Computed values

Within PBE, IRb (I4/mcm) is found to have a density of 2.42 g/cm³, an energy above competing phases of 49 meV/atom and a cohesive energy of 2.51 eV/atom. In the lab, IRb (Fm-3m) shows a cohesive energy of 515 kJ/mol (heats of formation). In the lab, IRb (cubic, Fm-3m) shows a density of 3.55 g/cm³ (298 K). CuEr2Ge4O12 (P-1) was studied in PBE (remark: 4f moments left out), where its magnetic moment equals 0.0 μB/atom. Within r2SCAN+rVV10, cubic Rb3Bi (Fm-3m) is found to have a volume of 44 Å³/atom. CoCuH2O4 (Pm) was studied in r2SCAN+rVV10, where its formation energy equals -1.1 eV/atom. Within r²SCAN, FeRh2Ti (Fm-3m) is found to have a magnetic moment of 1.1 μB/atom. B3Ir6Pt (R3m) was studied in r²SCAN, where its formation energy equals -0.2 eV/atom. FeMnSe4Tl3 (P1) was studied in r²SCAN, where its computed least direct gap equals 1.26 eV. As2BaPd (Cmcm) was studied in r²SCAN, where its magnetic moment equals 0.0 μB/atom. K2HgO2 (I4/mmm) was studied in r2SCAN+rVV10, where its density equals 5.00 g/cm³, its energy above competing phases equals -220 meV/atom and its cohesive energy equals 2.88 eV/atom. CNCl (Pmmn) was studied in r2SCAN+D4, where its computed band gap equals 6.2 eV. Within HSE06, CuNiO8Te2 (P2_1/c) is found to have a volume of 11 Å³/atom. FeH2MgO4 (P1) was studied in r2SCAN+rVV10, where its volume equals 8 Å³/atom. Within PBE, LaPtGe (I41md) is found to have a volume of 23 Å³/atom. Within r²SCAN, Na4CaP2 (R-3m) is found to have a magnetic moment of 0.0 μB/atom. CsFeO6Si2 (P1) was studied in r2SCAN+U, where its formation energy equals -2.6 eV/atom. KAgPdF6 (P3m1) was studied in r²SCAN, where its magnetic moment equals 0.0 μB/atom.